Computed values

Within LDA on r2SCAN+rVV10 geometries, an unsupported (011) nanosheet comprising 12 cationic layers of orthorhombic Pca21-ZrO2 (polar axis c, with 3 H2O taken up on each face and 1 × (H⁺ taken off on the positive face and H⁺ added on the negative face) per 38 Å² cell) (remark: not checked against measurements; some molecules are loosely bound and turn easily; sensitive to the arrangement of H) is found to have a vacuum level at the polarization's positive face minus that at its negative face of -0.66 eV.

Within r2SCAN+rVV10, a free-standing (011) film of 8 cation layers cut from polar orthorhombic (Pca21) Hf0.5Zr0.5O2 (polar axis c, Hf and Zr in alternate planes, with 3 × (O replaced by 2 F) on each face per 37 Å² cell) (remark: not checked against measurements) is found to have a vacuum level at the polarization's positive face minus that at its negative face of -0.36 eV.

a substrate-free film of 6 cation layers cut parallel to (0001) from a wurtzite-type ZnO crystal (P63mc) (2×2 cell, with 1 × (NH2⁻ added on the positive face and H⁺ added on the negative face) per 36 Å² cell) was studied in PBEsol on r2SCAN+rVV10 geometries (remark: not checked against measurements; unsure, as the film's gap is nearly or fully closed in r2SCAN+rVV10; sensitive to the arrangement of H), where its vacuum level at the polarization's positive face minus that at its negative face equals -3.28 eV.

Within r2SCAN+rVV10, an unsupported (001) nanosheet comprising 6 cationic layers of orthorhombic Pca21-HfO2 (polar axis c, with 1 H2O taken up on each face per 26 Å² cell, faces named by its polarization as cut) (remark: not checked against measurements; the film left that phase as it relaxed, and what it became depends on the search; sensitive to the arrangement of H) is found to have a vacuum level at the polarization's positive face minus that at its negative face of -0.47 eV.